Simulation summary

According to r2SCAN meta-GGA, W2C (space group Pbcn) (remark: the crystal is unstable) has an energy given off on taking up solid Ni of 0.20 eV per Ni atom.
According to r2SCAN meta-GGA, Ruddlesden-Popper Al2La2O7Sr (space group I4/mmm, No. 139) has an energy given off on taking up solid Ni of 0.00 eV per Ni atom and a mass that the first step takes up as Ni of 0.0 %.
According to r2SCAN meta-GGA, ScAl7O12 (space group R-3) has an energy given off on taking up solid Ni of 0.00 eV per Ni atom and a mass that the first step takes up as Ni of 0.0 %.
At the r2SCAN meta-GGA level, C7RuW6 (space group P63/mmc, No. 194) (remark: the crystal is unstable) shows an energy given off on taking up solid Ni of 0.04 eV per Ni atom.